Ir2YZn3 [#191] was studied in PET-OMAD-S (machine-learned potential) (remark: without LO-TO splitting), where its highest-frequency Γ mode without LO–TO splitting equals 276 cm^-1.
ordered Sn0.5Ge0.4Si0.1 [#8] was studied in DFT (PBEsol), where its cell volume per atom equals 28.2 Å^3/atom.
Cs2LiVI6 [P-3m1] was studied in PBEsol+SOC, where its near-Fermi-level density of states (DOS, window half-width ≈ 0.2 eV) equals 0.686 states/eV per atom, its maximum site-projected spin moment equals 1.982 μB and its maximum absolute site-resolved orbital moment m_orb equals 0.110 μB.
Within DFT-LDA, Ca2Cl2Te [#164] is found to have a lowest q = 0 optical phonon frequency ν_opt (minus sign if imaginary) of 115.2 cm^-1.
Within r2SCAN meta-GGA, GaIn5P3Sb3 [#156] (uniaxial [0001] strain of -1.2%) is found to have a mean strain normal to the load axis of 0.273 %.
chalcopyrite copper aluminum telluride ((001) biaxial strain, ε = -3%) was studied in r2SCAN meta-GGA, where its electron effective mass m* equals 0.37 m₀.
Pt16BiP [C2/m] was studied in PET-OMat-S (machine-learned potential), where its bulk modulus equals 189 GPa.
Within MS-B86bl, Mn3Si4 [#139] (ferromagnetic configuration) is found to have a near-Fermi-level density of states (DOS, window half-width ≈ 0.4 eV) of 0.456 states/eV per atom and a spin polarization near the Fermi level of -47.83 %.
Co3Ag4Cu5 [P3m1] was studied in TM (remark: doubtful: it includes the strain energy of another functional's geometry), where its formation enthalpy equals 0.19 eV per atom.
Within DFT (PBEsol), BaTi2O5 (barium dititanate) [#62] (uniaxial [010] strain of -0.8%) is found to have a directionally averaged hole effective mass (harmonic mean) of 8.612 m₀, an E_strain of 0.468 meV atom⁻¹ and a stress along the uniaxial loading direction (positive for tension) of -1.341 GPa.
perovskite-type BRh3Sm was studied in SevenNet-l3i5 (machine-learned potential), where its bulk modulus equals 175 GPa.
HgPb3Se4 [#123] was studied in LDA (VWN), where its near-Fermi-level density of states (DOS, window half-width ≈ 0.2 eV) equals 0.182 states/eV per atom.
InPd6V [#123] (at a pressure of 2.5 GPa) was studied in r2SCAN meta-GGA, where its lattice constant a equals 3.908 Å, its c lattice constant equals 7.865 Å, its theoretical density equals 11.12 g/cc, its average nearest-neighbour interatomic distance equals 2.722 Å, its smallest first-neighbour distance of indium equals 2.764 Å and its longest In–X distance (X = first-shell neighbor) equals 2.838 Å.
Within r2SCAN meta-GGA, BeZn4S5 [R3m] is found to have a formation enthalpy of -1.00 eV per atom.
Within r²SCAN+D3(BJ), CdIn2O4 (cadmium indate) [#160] is found to have a formation enthalpy of -1.70 eV per atom.
B4Hf3 [#71] (at a pressure of 15 GPa) was studied in HSE06 hybrid DFT, where its computed electronic band gap equals 0.00 eV.